Calculated properties

chalcopyrite BeSnP2 / Boltzmann equation in r²SCAN+rVV10 / relative coherence contribution to the lattice thermal conductivity at 300 K (BTE, r2SCAN) 0.38 % / ratio of κL in the most conductive direction to that in the least conductive at 300 K (Boltzmann transport, r²SCAN) 1.12 / lattice contribution to the thermal conductivity along the least conducting axis at 300 K, calculated by solving the BTE with the r²SCAN functional 32.68 W/(m·K) / mean phonon Γ/ω at 300 K (r2SCAN BTE) 0.29 % / isotropic average of the lattice thermal conductivity tensor at 300 K (Boltzmann transport, r2SCAN meta-GGA) 35.29 W/(m·K)
monoclinic Gd2O3 (C2/m) / Boltzmann equation in r²SCAN / relative coherence contribution to the lattice thermal conductivity at 300 K (BTE, r2SCAN) 15.99 % / mean phonon Γ/ω at 300 K (r2SCAN BTE) 5.12 %
HgGa4Sb4Te (R3m) / Boltzmann equation in r²SCAN+rVV10 / relative coherence contribution to the lattice thermal conductivity at 300 K (BTE, r2SCAN) 3.39 % / mean phonon Γ/ω at 300 K (r2SCAN BTE) 2.88 % / r²SCAN+rVV10 κl,avg at T = 300 K and grain size d = 20 nm 1.52 W/(m·K)
GdBiO3 (R-3) / Boltzmann equation in r²SCAN / relative coherence contribution to the lattice thermal conductivity at 300 K (BTE, r2SCAN) 14.71 % / mode-averaged phonon linewidth normalized by frequency at 300 K with the r2SCAN meta-GGA 4.5 %
Zn5Se4S (Imm2) / Boltzmann equation in r²SCAN+rVV10 / relative coherence contribution to the lattice thermal conductivity at 300 K (BTE, r2SCAN) 1.55 % / κL,max/κL,min (r2SCAN+vdW, 300 K) 1.17 / lowest directional κL at 300 K (r2SCAN+vdW) 13.59 W/(m·K) / mode-averaged phonon linewidth normalized by frequency at 300 K in r2SCAN with van der Waals corrections 1.2 % / isotropic average of the lattice thermal conductivity tensor at 300 K (Boltzmann transport, r2SCAN meta-GGA) 14.78 W/(m·K)
Ge(TeO3)2 (P21/c) / Boltzmann equation in r²SCAN / relative coherence contribution to the lattice thermal conductivity at 300 K (BTE, r2SCAN) 2.71 % / ratio of κL in the most conductive direction to that in the least conductive at 300 K (Boltzmann transport, r²SCAN) 2.46 / lattice contribution to the thermal conductivity along the least conducting axis at 300 K, calculated by solving the BTE with the r²SCAN functional 4.57 W/(m·K) / mean phonon Γ/ω at 300 K (r2SCAN BTE) 1.30 % / r2SCAN direction-averaged lattice thermal conductivity κL at 300 K 7.36 W/(m·K)
trirutile CoTa2O6 / Boltzmann equation in r²SCAN / relative coherence contribution to the lattice thermal conductivity at 300 K (BTE, r2SCAN) 10.00 % / mean phonon Γ/ω at 300 K (r2SCAN BTE) 3.10 %
Cu2MgSnTe4 (I-42m) / Boltzmann equation in r²SCAN+rVV10 / relative coherence contribution to the lattice thermal conductivity at 300 K (BTE, r2SCAN) 1.21 % / ratio of κL in the most conductive direction to that in the least conductive at 300 K (Boltzmann transport, r²SCAN) 1.27 / lattice contribution to the thermal conductivity along the least conducting axis at 300 K, calculated by solving the BTE with the r²SCAN functional 5.08 W/(m·K) / mean phonon Γ/ω at 300 K (r2SCAN BTE) 1.54 % / isotropic average of the lattice thermal conductivity tensor at 300 K (Boltzmann transport, r2SCAN meta-GGA) 6.00 W/(m·K)